crystal	space group	theory	result
rhombohedral SrHf(BO₃)₂	R3̄, rhombohedral	r²SCAN	rigidity modulus 51 GPa
majindeite (Mg₂Mo₃O₈)	-	r²SCAN	ρ_calc 5.42 g/cm^3; decomposition energy ΔE_d (compound minus competing phases) -57 meV atom⁻¹; cohesive energy (E_coh) 5.74 eV per atom
hexagonal YPd₂In	P6₃/mmc, hexagonal	r²SCAN	incompressibility 109 GPa
Lu4RuTe2	I4/mcm	r2SCAN+rVV10	E_f -1.0 eV per atom
orthorhombic Bi₂MoO₆	Fmm2, orthorhombic	r2SCAN+rVV10	E_f -1.8 eV per atom
cubic Cs₂YInF₆	Fm3̄m, cubic	r²SCAN	ρ_calc 4.41 g/cm^3; decomposition energy ΔE_d (compound minus competing phases) 86 meV atom⁻¹; cohesive energy (E_coh) 4.62 eV per atom
tetragonal Y₂Zr₂MoH₆	I4/mmm, tetragonal	GGA-PBEsol	E_f -0.6 eV per atom
trigonal Mg₃Pd₃GeSb₂	P3m1, trigonal	r²SCAN	E_f -0.6 eV per atom